DFT results

antiperovskite Fe<sub>3</sub>PtN by TPSS => net magnetization 1.64 μ_B/atom [experiment: saturation moment per atom 1.58 μB (fcc)]
ZrTa<sub>2</sub>Pd<sub>3</sub>Zn<sub>6</sub> (Imm2) by TM (remark: doubtful: it includes the strain energy of another functional's geometry) => formation energy per atom -0.24 eV/atom
Ca<sub>2</sub>HfZrSbP<sub>3</sub> (Pm), (001) plane strained biaxially by -1% by PET-MAD-S 1.6 (machine-learned potential) => lowest ω<sub>opt</sub>(Γ) (< 0 if imaginary) 68.71 cm⁻¹
Zn<sub>4</sub>SSe<sub>2</sub>Te (Pmm2) by MACE-MPA-0 (machine-learned potential) => mean atomic volume 24.3 Å^3/atom
Ag<sub>2</sub>ScInS<sub>4</sub> (I-4) by hybrid DFT (HSE06) => computed bandgap energy 2.61 eV
ReSTe (F-43m) by DFT-PBEsol (remark: doubtful: the gap is so narrow that the bands may be crossed or inverted) => computed minimum direct band gap 0.711 eV
ScHfN2 (P4/mmm) by HSE12s+SOC => computed bandgap energy 0.00 eV
Ag<sub>3</sub>TaS<sub>3</sub>Te (R3m) by DFT (r2SCAN) => ρ 5.213 g cm⁻³, nearest-neighbor distance averaged over all atoms 2.446 Å, cell length a 8.960 Å, lattice constant c 10.01 Å, Ag-site bond length averaged over the 6 nearest neighbours 2.762 Å
Pd2Cu2InSn (I4mm), -0.8% biaxial strain in the (110) plane by DFT-PBEsol => mean atomic volume 16.2 Å^3/atom
WTi<sub>2</sub>VC<sub>4</sub> (Pmm2) by HSE12s => computed bandgap energy 0.00 eV
Mg2HgZn2Te5 (R3m), at 0.5 GPa by hybrid DFT (HSE06) (remark: without LO-TO splitting) => maximum zone-center phonon frequency (no LO-TO splitting) 288 cm⁻¹
CaMg<sub>3</sub>Sb<sub>2</sub>N<sub>6</sub> (P1) by DFT-PBEsol => θ<sub>D</sub>^el 468.3 K
FeGa2Se4 (I-42m) by hybrid DFT (HSE06) => formation energy per atom -0.72 eV/atom
RbNaSn<sub>2</sub>Cl<sub>6</sub> (R3) by SG4 => computed minimum direct band gap 3.198 eV
In<sub>3</sub>SbS<sub>3</sub> (Cm) by DFT (r2SCAN) (remark: without LO-TO splitting) => maximum zone-center phonon frequency (no LO-TO splitting) 340 cm⁻¹
B3N2P (I-4m2), -1.6% uniaxial strain along [110] by DFT-PBEsol => mean atomic volume 7.5 Å^3/atom
NaAgMgSnS<sub>4</sub> (I-4) by DFT (r2SCAN) => mean atomic volume 24.8 Å^3/atom
Cs<sub>3</sub>AgO<sub>2</sub> (Ibam) by hybrid DFT (HSE06) => computed minimum direct band gap 2.719 eV
AuSiAs (R3m) by DFT-PBEsol => mean atomic volume 22.2 Å^3/atom
Sn<sub>2</sub>WMoS<sub>8</sub> (P3m1) by r²SCAN+rVV10 => cell length a 3.373 Å, lattice constant c 24.67 Å, ρ 5.286 g cm⁻³, nearest-neighbor distance averaged over all atoms 2.498 Å
Br6Li2PRb (R-3) by hybrid DFT (HSE06) => computed bandgap energy 3.63 eV
Ba<sub>3</sub>GeO<sub>5</sub> (P-43m) by rVV10 => formation energy per atom -2.63 eV/atom
SrNiCl<sub>6</sub> (R-3m) by PET-MAD-S 1.6 (machine-learned potential) => lowest ω<sub>opt</sub>(Γ) (< 0 if imaginary) -36.81 cm⁻¹
NaIrSe<sub>2</sub> (R-3m) by GAM => reciprocal of the direction-averaged inverse hole effective mass 1.142 m₀
RbKCa2Sb2 (P4mm) by PET-OMat-S (machine-learned potential) => mean atomic volume 40.7 Å^3/atom
Al<sub>3</sub>PSb<sub>2</sub> (P3m1), P = 4.5 GPa by DFT-PBEsol => mean atomic volume 24.4 Å^3/atom
Ti<sub>2</sub>Sn (I4/mmm) by DFT-PBEsol => basal-plane ρλ 19.58 10⁻¹⁶ Ω m², ρ<sub>0λ</sub> along c 11.93 10⁻¹⁶ Ω m²
CdAlF<sub>6</sub> (R-3) by PET-MAD-S 1.6 (machine-learned potential) (remark: without LO-TO splitting) => maximum zone-center phonon frequency (no LO-TO splitting) 584 cm⁻¹
BaPtZn (P-6m2) by MGGAC => electronic density of states near the Fermi level (within about 0.2 eV) 0.366 states/eV per atom, Fermi velocity averaged over the Fermi surface 5.674 10⁵ m/s
Zr<sub>2</sub>TiRh<sub>9</sub> (P-3m1) by GAM => mean atomic volume 15.3 Å^3/atom
MnCd<sub>3</sub>Se<sub>4</sub> (P-42m) by DFT (r2SCAN) => computed bandgap energy 1.25 eV
SrAlZn<sub>2</sub>Si<sub>2</sub> (P-3m1) by hybrid DFT (HSE06) => formation energy per atom -0.11 eV/atom